Simulation summary

formula & space group & case & method & remark & result \\
\hline
two-atom system of uncharged Ar and Cs in free space & - & state: lowest found, energy reference: free atoms & scalar-relativistic Hartree-Fock & not checked against measurements & interatomic potential at 1.2 Å 100.6 eV; interatomic potential at 1.3 Å 72.79 eV; interatomic potential at 1.4 Å 53.58 eV; interatomic potential at 1.5 Å 39.65 eV; interatomic potential at 1.6 Å 29.59 eV; interatomic potential at 1.8 Å 16.65 eV \\
amorphous In-Ga-O with In:Ga = 1:1 & - & In atom (bonded to 6 O; 4.00 Å from the defect) at an O vacancy holding one H (charge -1; as H on metal; the missing O was bonded to 2 In and 1 Ga; nearest metals In at 1.8 Å, In at 2.1 Å, Ga at 2.1 Å, In at 3.7 Å and Ga at 3.7 Å) & LAK on r²SCAN geometries & such values missed their lab check, which had only other elements; a learned potential made the glass; metals trap two of the electrons, and in HSE06 such forms are almost never as stable as charge +1; the sign means little, as η is near 1 & quadrupole coupling constant C_Q of ¹¹⁵In 142 MHz \\
amorphous AlF$_3$ (a-AlF$_3$) & - & ligand transfer F* + SiCl2(CH3)2 → Cl* + SiFCl(CH3)2, which hands Cl to a top Al atom (originally bonded to 5 F), surface area of 1.39 nm² per cell & HSE06-D3(BJ)//r²SCAN+rVV10 & not checked against measurements; one site of one small amorphous model & adsorption energy of the reactant in the initial state, negative when bound -1.11 eV; ΔE (separated reactants → separated products) -0.14 eV; E(adsorbed products) − E(separated reactants) -0.53 eV; desorption energy of the gaseous reaction product 0.39 eV \\
GaV$_2$C & P6$_3$/mmc & (0001)-oriented single crystal, current direction [11-20], completely diffuse boundary scattering at the surfaces & r²SCAN + a Boltzmann size-effect model & not checked against measurements; its bulk resistivity comes from a calculation that missed its lab check & ρ(295 K) of a square wire, w = h = 5 nm 33.7 μΩ-cm; ρ(295 K) of a square wire, w = h = 10 nm 25.3 μΩ-cm; ρ(295 K) of a square wire, w = h = 20 nm 21.1 μΩ-cm \\
asymmetric 33.6° grain boundary (-2 -13 5)/(-3 -3 2) (Σ33) in fcc Ag & - & - & r²SCAN & - & area-normalized excess volume 0.41 Å; shortest Ag–Ag interatomic distance 2.62 Å \\
HCOOH(ads) → CHOH(ads) + O(ads) on Ru(0001) at a CO precoverage of 5.9 nm⁻² & - & in-plane cell area 1.02 nm² & RPBE//rev-vdW-DF2 & not checked against measurements; an adsorbed state may be short-lived & reaction energy with each species adsorbed separately -0.26 eV \\
amorphous SiO$_2$ dried to 1.4 free OH per nm², with strained Si atoms exposed & - & Si2H6 adsorbed, A = 1.45 nm² per cell & r²SCAN+rVV10 & not checked against measurements; a lower, reacted state exists; one patch of a glass that a learned potential made; the slab has a lower form & molecular E$_{ads}$, negative for exothermic adsorption -0.50 eV \\
one HF molecule on free-standing nanoporous graphene (a C10 unit of two fused rings removed, 8 edge atoms each passivated by one H) & - & - & rev-vdW-DF2 on r²SCAN+rVV10 geometries & r2SCAN+rVV10 missed its lab check on the few such cases measured; partly strain, at r2SCAN+rVV10's lattice constant; only a gas that has settled in a well meets a barrier & E$_{TS}$ − E$_{sheet}$ − E$_{gas}$ for permeation -0.010 eV \\
the reaction AlH2F* → AlH2* + F* on Al-terminated RuAl(100) & - & - & harmonic transition-state theory on optB88-vdW//rev-vdW-DF2 & the same calculation in rev-vdW-DF2 missed its lab check on barriers & log10 of the forward rate constant in s⁻¹ at 200 °C 5.0; log10 of the forward rate constant in s⁻¹ at 300 °C 6.4; log10 of the forward rate constant in s⁻¹ at 400 °C 7.4; log10 k$_b$ (s⁻¹ per site, unit coverages) at 300 °C 8.3; log10 γ at 300 °C, γ = reaction probability per gas-surface collision 0.0 \\
H-terminated Si(111) & - & reaction SiCl4(g) + H* → SiCl3* + HCl(g) (exchange with a surface group; the two bonds swap partners) at a surface Si atom, in-plane supercell area of 1.15 nm² & r²SCAN+rVV10 & its k-points omit Γ, so the gap may be too wide & calculated thin-slab E$_g$ including surface states prior to reaction 1.26 eV; calculated gap between the highest occupied and lowest unoccupied levels of the thin slab at the transition state (surface states included) 1.24 eV; calculated energy gap of the reacted thin slab including surface states once any gaseous product has left 1.26 eV \\
vapor-phase conversion of Rh(CH$_2$CHCH$_2$)(CO) into RhH(CH$_2$CHCH$_2$)(NH$_2$)(CO) via NH$_3$ oxidative addition & - & - & ωB97X-D3(BJ) & - & ΔS of reaction at 1 bar and 298 K -151.9 J/(mol K); zero-point energy correction to the reaction enthalpy 1.7 kJ mol⁻¹ \\
amorphous Ga-Zn-O with Ga:Zn = 2:1 & - & O atom (bonded to 3 Ga; 3.16 Å from the defect) at an O vacancy holding two H (charge +2; as one H on metal and a hydroxyl; the missing O was bonded to 3 Ga; nearest metals Ga at 1.6 Å, Ga at 2.0 Å, Ga at 2.7 Å, Ga at 3.4 Å and Ga at 3.4 Å) & r²SCAN & not checked against measurements; a learned potential made the glass; includes a lasting rearrangement of the glass; without the cell's charged background, about 0.2 eV higher per unit of positive charge; with the core hole its sign may differ & initial-state chemical shift of the O 1s binding energy from its mean in the defect-free film 0.75 eV; defect-induced initial-state shift in the O 1s binding energy of the same atom -0.20 eV \\
monoclinic (P21/c) HfO2 with In on 6.25% of the cation sites and compensating vacancies on 1.56% of the O sites & - & clamped to the polar phase's (111) plane at +2% biaxial strain, in its own lowest orientation, one quasi-random Hf30In2O63 cell & LDA & not checked against measurements & mean static relative permittivity at constant strain 18.2; ε$_⊥$ at constant strain (long axis ≈55°, twofold axis ≈55° to the film normal, normal within the obtuse monoclinic angle) 18.7; average ion-clamped dielectric constant ε$_∞$ 5.10; lowest principal static dielectric constant at constant strain 15.5; second-largest principal static permittivity at constant strain 19.1; maximum principal value of the clamped static dielectric tensor (constant strain) 20.0 \\
polar orthorhombic (Pca21) HfO2 & - & (111) film at -3% biaxial strain, uniform polarization reversal with oxygen crossing the cation planes, through Pbcm & r²SCAN+rVV10 & not checked against measurements & polarization switching barrier 137.5 meV per formula unit; half of the polarisation reversal 2P_s along the c-axis 65.4 μC/cm²; out-of-plane spontaneous polarisation 39.5 μC/cm² \\
additional B atom in a-MoN & - & mean over cells, at the highest saddle of the easiest endless path & r²SCAN & a learned potential made the glass & distance from B to the nearest host atom 1.83 Å; coordination number of B 6.3 \\
solid Ti(C4H9Se)2(C5H5)2 (C4H9Se has SMILES CC(C)(C)[Se-]) & - & molecular crystal, sp. gr. C2/c, Z$_{prim}$ = 2, one ordered configuration of the disordered crystal & r²SCAN+rVV10//rev-vdW-DF2 & the same calculation in rev-vdW-DF2 missed its lab check on differences between like compounds; melting and decomposition are ignored & log₁₀(P$_{sat}$/Pa) at 25 °C -7.0; log₁₀(P$_{sat}$/Pa) at 200 °C 1.2; log₁₀(P$_{sat}$/Pa) at 250 °C 2.5; log₁₀(P$_{sat}$/Pa) at 300 °C 3.6; sublimation temperature at 1 Torr vapor pressure 508 K \\
beta-gallium oxide & - & Mn$_{\mathrm{Ga}}$, charge 0, spin 2, on the Ga site with 6 O at a mean 2.00 Å, about C1 symmetry, nucleus: Ga with 4 O at 1.81 to 1.87 Å, 3.35 Å from the atom with the most spin & HSE06 & the isotropic part lacks core polarization & Fermi contact term for ⁶⁹Ga 7.04 MHz; Ga-69 dipolar hyperfine constant A$_{dip}$ (A∥ = A$_{iso}$ + 2A_dip) 0.57 MHz \\
slab model of the orthorhombic Pbcn ZrO$_2$ (100) surface (free-standing, 4 cation layers) & - & clean slab, indexed to a 5.0 × 5.6 × 5.2 Å bulk cell & r²SCAN+rVV10 & not checked against measurements; the Pbcn crystal isn't quite a minimum; the film left that phase as it relaxed, and what it became depends on the search & effective co-ordination number of cation layer 1, counting inwards from each face and averaging the two 4.8; effective co-ordination number of cation layer 2, counting inwards from each face and averaging the two 6.3 \\
gas-phase reaction SiPh(OMe)3 + H2O → Si(OH)(OMe)3 + C6H6 & - & - & ωB97M(2)//PBE0-D3(BJ) & not checked against measurements; the barrier from the reactants' complex may be much higher & single-step enthalpy of the transition state relative to separated reactants at 298 K 152.5 kJ mol⁻¹ \\
amorphous In2O3 & - & O atom (bonded to 3 In at 2.14 to 2.18 Å), defect-free, quenched sample 1 & HSE06 on r²SCAN geometries & such values missed their lab check; a learned potential made the glass & oxygen-17 quadrupolar coupling C_Q 4.92 MHz \\
beta-silicon nitride & - & Si$_{\mathrm{i}}$, ground-state structure at each charge state q & HSE06 & the supercell may bias an open shell's anisotropy; not checked against measurements & lowest principal value of the force dipole tensor at defect charge q = +1, Fermi level at the top of the valence band (positive when it dilates the crystal) 0.0 eV; second-largest principal value of the elastic dipole tensor P$_{ij}$ at q = +1 with the Fermi level at the valence band edge (positive sign for expansion) 9.8 eV; maximum principal elastic dipole, charge +1, E$_F$ − E$_{VBM}$ = 0 (positive for expansion) 9.8 eV \\
clean Pt(111) & - & reaction Ru(tmm)(CO)3 → Ru(tmm)(CO)2* + CO* (Ru(tmm)(CO)3 = tricarbonyl(trimethylenemethane)ruthenium) at a full inhibitor layer of acetylacetone (enol) (bound by Hacac → C5H7O2* + ½ H2; 2.4 per nm²), less one molecule per cell,, 1.67 nm² surface unit cell, gas-phase pressure of 10 Pa & transition-state theory on rev-vdW-DF2//r²SCAN+rVV10 & not checked against measurements; with estimated vibrations & activation energy of the reaction from the adsorbed state, from the local Arrhenius slope at 250 °C 0.26 eV; log10 of the first-order rate constant for reaction of the adsorbed species, in s⁻¹, at 250 °C 10.6; log10 k$_r$ (reverse reaction, k$_r$ in s⁻¹) at 250 °C 12.0; log10(r$_{fwd}$ / s⁻¹) per site at 250 °C, reverse reaction neglected 4.2 \\
nitrogen incorporated in place of oxygen in a low-density amorphous InGaZnO$_4$ network (mass density 5.24 g/cm³) & - & averaged over sites & r²SCAN & a learned potential made the glass; not checked against measurements, and a related check on crystals missed; the RPA puts such levels lower in energy & transition level ε(-1/+1) measured down from the CBM 0.86 eV \\
Cu$_2$LiSi & Fm-3m & cell and coordinates from the r²SCAN meta-GGA & LAK & - & average Fermi velocity 11.1 ×10⁵ m/s \\
the reaction H2O2* → OOH* + H* on Ir(111) & - & - & rev-vdW-DF2 & further bonds break past the saddle & stretched O-H bond length in the TS geometry (bond breaking) 1.40 Å; magnitude of the TS imaginary frequency with the slab atoms held fixed 1053 cm-1; net Bader charge of the adsorbate at the transition state -0.17 e; ZPVE correction to the forward barrier height -0.19 eV \\
Zn/Nb-substituted SrTiO$_3$ in the perovskite structure (1 Ti-site Zn and 2 Ti-site Nb per 4 f.u.) & - & minimum-energy configuration among those sampled, fully optimized, P1 symmetry, a ≤ b ≤ c in pseudocubic notation, monodomain, clamped-cell response at 0 K & PBEsol & the same calculation in r2SCAN+rVV10 missed its lab check; the cell is polar, so this may be a frozen ferroelectric's response; omits the quantum motion that keeps real SrTiO3 non-polar & minimum principal static relative permittivity 48.7; middle principal value of the diagonalised static permittivity tensor 68.9; largest principal static dielectric constant 146 \\
3C-silicon carbide & - & N$_{\mathrm{i}}$, 3C polytype, charge 0, spin 1/2, about C2v symmetry, nucleus: Si with 4 C at 1.79 to 1.90 Å, 1.79 Å from the atom with the most spin, mean of 2 alike & DD-PBE0 on HSE06 geometries & the isotropic part lacks core polarization & isotropic hyperfine constant a(²⁹Si) 34.1 MHz; anisotropic ²⁹Si hyperfine constant b (A∥ = a + 2b) 0.91 MHz \\
gas-phase reaction MoO2Br2 + C6H5OH → MoO2(OC6H5)Br + HBr & - & second reactant: a molecular model of a phenolic hydroxyl; surface modeled: an oxidised carbon mask, or a resist & r²SCAN-D4//ωB97X-D3(BJ) & not checked against measurements & ΔH of reaction at 298 K 14.7 kJ mol⁻¹ \\
abstraction SiH$_2$Cl$_2$(g) + SiCl$_3$(g) → SiH$_2$Cl(g) + SiCl$_4$(g) & - & - & r²SCAN-D4//ωB97X-D3(BJ) & the same calculation in ωB97M-V missed its lab check on activation energies & enthalpy barrier at 298 K with respect to the free reactants on the doublet potential energy surface 55.7 kJ mol⁻¹ \\
gas-phase dissociative ionization e⁻ + SnHEt → SnH + C2H5⁺ + 2 e⁻ & - & - & r²SCAN-D4//ωB97X-D3(BJ) & not checked against measurements & thermochemical threshold at 0 K 10.17 eV \\
a-In–Ga–Zn–O with cation ratio In:Ga:Zn = 10:1:1 & - & O atom (bonded to 4 In; 3.79 Å from the defect) at interstitial H (charge -1; as a hydroxyl; nearest metals In at 2.6 Å, Zn at 2.6 Å, In at 2.7 Å, In at 2.8 Å and Zn at 2.9 Å) & r²SCAN & such values missed their lab check; a learned potential made the glass; it may ionize in a larger cell; metals trap two of the electrons, and in HSE06 such forms are almost never as stable as charge +1 & oxygen-17 quadrupolar coupling C_Q 2.15 MHz; EFG tensor asymmetry 0.59 \\
the aqueous cleavage of the Si-O bond of Si(OSiH3)3-OH (a cluster model of SiO2) by H3PO4 & - & 3 further explicit waters, etchant at 1 mol/L, associative path & ωB97M-V/SMD//B3LYP-D4 & this method missed its lab check & gas-phase ΔE$_{el}$ part of the activation Gibbs energy at 25 °C -69.9 kJ mol⁻¹; solvation contribution to the Gibbs free energy of activation (implicit solvent, 25 °C) 61.5 kJ mol⁻¹; ZPE part of the Gibbs barrier (25 °C) 8.4 kJ mol⁻¹; ΔH$_{therm}$ contribution to ΔG‡(25 °C) -7.7 kJ mol⁻¹; −TΔS‡ at 25 °C 77.0 kJ mol⁻¹ \\